Calculated properties

crystal; symmetry; system; method; remark; result
Cd2Zn5HgS2Te6; Amm2; -; PBEsol+D3; -; average electron effective mass 0.07 m₀
LiRuF6; P312; neutral lithium interstitial (Li_{i}), 24-atom cell; r2SCAN; -; "net magnetic moment of the simulation cell (spin only) 8 μB; highest spin moment of any atom 1.981 μB"
Hf4Zr2CN5; C2/m; neutral missing hafnium atom (VHf), 36-atom cell, from the pure elements; PBEsol; doubtful; E_f 3.41 eV
Hf2TiCu4Si4; Immm; -; PET-OMAD-S (machine-learned potential); -; "polycrystalline transverse sound velocity 2.980 km/s; elastic Debye temperature θD 409.6 K"
RbK2TeH; P4/mmm; arsenic dopant on a tellurium site (AsTe), 1 in 8; PBEsol+SOC; -; "net magnetic moment of the simulation cell (spin only) 0.969 μB; highest spin moment of any atom 0.295 μB; maximum absolute site-resolved orbital moment m_orb 0.114 μB"
CaTiIr2Ge; I-4m2; (100) surface, 4.0 Å film; HSE06; -; calculated band gap Eg 0.00 eV
BaRuSbO6; P312; neutral copper interstitial (Cu_{i}), 27-atom cell, from the pure elements; MACE-MPA-0 (machine-learned potential); -; E_f 0.57 eV
Sr2CuNi3P4; P-4m2; neutral nickel-on-phosphorus antisite (NiP) (site 2 of 3), 30-atom cell; r2SCAN; -; N(E) within ~0.4 eV of EF 0.502 states/eV per atom
Zr2Co2Au; P4/mbm; (101) surface, 10.3 Å film; r2SCAN; -; E_vac − EF 3.59 eV
CaSO4; I4_1/a; silver dopant on a calcium site (AgCa), 1 in 8; PET-OMat-S+D3(BJ) (machine-learned potential); -; substitution energy E_sub 8.04 eV
HfIrCoAl; F-43m; (110) surface, 6.5 Å film; PBEsol; -; "N(E) within ~0.2 eV of EF 0.662 states/eV per atom; highest spin moment of any atom 0.000 μB"
CuPt-ordered InGaSb2; R3m; -; r2SCAN; -; "unit-cell edge length a 4.487 Å; c-axis lattice parameter 22.06 Å; density 5.543 g/cm³; avg. NN distance rNN 2.705 Å; minimum nearest-neighbour distance 2.655 Å"
PtSbTe; P213; Bi substituting for Pt, 1 in 8; r2SCAN+SOC; -; N(E) within ~0.4 eV of EF 0.433 states/eV per atom
Sr3V2O8; R-3m; Te substituting for V, 1 in 4; TM; doubtful: it includes the strain energy of another functional's geometry; substitution energy E_sub 6.88 eV
Pd4Au5; -; (001) film, about 12 Å thick ({100} on the underlying cubic axes), with Cu for the outermost Au; PBEsol; -; "avg. NN distance rNN 2.721 Å; geometric thickness (center to center of the outermost atoms) 9.771 Å; minimum distance d_min from a substitution site to any atom in the rest of the slab 2.629 Å"
Y2CN2O2; P-3m1; (11-20) surface, 5.5 Å film; PBEsol; -; VBM depth below vacuum 4.45 eV
WNi12Zn3; P4/mmm; -; PET-OMat-S (machine-learned potential); -; "elastic modulus C44 115.3 GPa; polycrystalline Poisson's ratio ν (Hill average) 0.312"
AgCu9; Cmmm; (100) surface, 5.5 Å film; r2SCAN; -; "avg. NN distance rNN 2.495 Å; distance between the top and bottom atomic planes of the slab 3.917 Å; minimum nearest-neighbour distance 2.436 Å"
TaWSSe3; P-6m2; neutral missing selenium atom (VSe) (site 3 of 3), 36-atom cell; r2SCAN+rVV10; -; N(E) within ~0.4 eV of EF 0.409 states/eV per atom
InSn5; -; (010) film, about 14 Å thick ({110} on the underlying tetragonal axes); MVS; -; calculated band gap Eg 0.00 eV
In3Ga2Te5; C2/m; neutral tellurium-on-gallium antisite (TeGa), 30-atom cell; HISS; -; N(E) within ~0.4 eV of EF 0.353 states/eV per atom
Mn2ZrWO8; Cmmm; (010) surface, 10.5 Å film; TASK; not the ground state; highest spin moment of any atom 3.906 μB
Mg4Pt2InAl; P-6m2; (11-20) surface, 4.5 Å film; r2SCAN; -; N(E) within ~0.2 eV of EF 0.603 states/eV per atom
FrTl2Cl3; I4/mmm; (100) surface, 7.0 Å film; r2SCAN+SOC; -; EA 2.74 eV
MgCd2HgS4; Pm; neutral hydrogen interstitial (H_{i}), 32-atom cell, from the pure elements; r2SCAN+D4; -; E_f 1.56 eV
half-Heusler VRuSb; F-43m; -; r2SCAN; -; calculated Eg (direct) 1.290 eV
La2Pt3GaSi4; C222; Ba substituting for La, 1 in 6; PBEsol; -; substitution energy E_sub 1.53 eV
ZrTiSn; I4/mmm; (100) surface, 4.0 Å film; PBEsol; -; γ_surf 1.91 J m-2
Co2AlSi; Fm-3m; (110) surface, 7.9 Å film; BEEF-vdW; doubtful: it includes the strain energy of another functional's geometry; γ_surf 1.68 J m-2
Ag6SnSb; P-6m2; -; r2SCAN-L; -; mean atomic volume 19.6 Å^3/atom
HgZn3S3Te; P3m1; (11-20) surface, 6.0 Å film; HSE06; -; EA 3.59 eV
SnGe11; R3; indium dopant on a tin site (InSn), 1 in 4; BEEF-vdW; -; N(E) within ~0.4 eV of EF 0.104 states/eV per atom